Simulation summary

According to r2SCAN meta-GGA, Ru16GaSi15 (space group Fm-3m) has a volume per atom of 12 Å³/atom.